| crystal | symmetry | system | functional | remark | result |
|---|---|---|---|---|---|
| silver/cadmium sulfide (0001̄) interface | - | - | DFT-r2SCAN | - | energy per unit interface area 0.652 J/m2 |
| Zr₂InN (0001) (P6₃/mmc) deposited on gallium oxide (0001) (R3̄c) | - | - | r2SCAN+rVV10 | this method failed a lab check: work of separation | work of separation (WoS) 2.30 J/m2 |
| HgCdO₂ (111̄) (C2/m) deposited on strontium metaniobate (011) (P2₁/c) | - | - | r2SCAN+rVV10 | - | work of separation (WoS) 0.757 J/m2; shortest interfacial contact distance 2.12 angstrom; interface dipole potential step ΔV 0.307 eV |
| palladium monotelluride (101̄1) (P6₃/mmc) deposited on cadmium selenide (101̄0) (P6₃mc) | - | - | r2SCAN+rVV10 | this method failed a lab check: work of separation | work of separation (WoS) 0.596 J/m2 |
| Ca₃Ti₂O₇ (100) (Cmc2₁) on top of barium oxide (100) (Fm3̄m) | - | - | r2SCAN+rVV10 with HSE06 band edges | - | VBO (Ca₃Ti₂O₇ relative to BaO) -0.619 eV; CBO (Ca₃Ti₂O₇ relative to BaO) 0.187 eV |
| ClNZn₂ | Pna2₁, orthorhombic | (1 1 0)-oriented surface | DFT-r2SCAN | - | E_surf 0.71 J/m2 |
| Si₂CN₄ (100) (Aea2) on top of cadmium sulfide (110) (F4̄3m) | - | - | r2SCAN+rVV10 with HSE06 band edges | - | VBO (Si₂CN₄ relative to CdS) -0.467 eV; CBO (Si₂CN₄ relative to CdS) 3.19 eV |
| Ca₂O₃Sr | P3̄m1, trigonal | - | DFT-r2SCAN | - | r2SCAN electronic dielectric constant 3.54 |
| lead selenide (100) (Fm3̄m) deposited on calcium hydride chloride (001) (P4/nmm) | - | - | r2SCAN+rVV10 | - | work of separation (WoS) 0.252 J/m2; shortest interfacial contact distance 3.36 angstrom; interface dipole potential step ΔV 0.0879 eV |
| yttrium orthosilicate (101̄) (C2/c) on top of indium monoselenide (0001) (P6̄m2) | - | - | r2SCAN+rVV10 with HSE06 band edges | - | VBO (Y₂SiO₅ relative to InSe) -2.42 eV; CBO (Y₂SiO₅ relative to InSe) 3.04 eV |
| CsAuCl₃ (100) (I4/mmm) deposited on lithium chloride (100) (Fm3̄m) | - | - | r2SCAN+rVV10 | - | work of separation (WoS) 0.232 J/m2; shortest interfacial contact distance 2.46 angstrom; interface dipole potential step ΔV -0.0480 eV |
| Nb₂B₃ (010) (Cmcm) deposited on aluminum (100) (Fm3̄m) | - | - | r2SCAN+rVV10 | - | work of separation (WoS) 3.33 J/m2; shortest interfacial contact distance 2.65 angstrom; work function of Nb₂B₃ minus that of Al -0.0822 eV |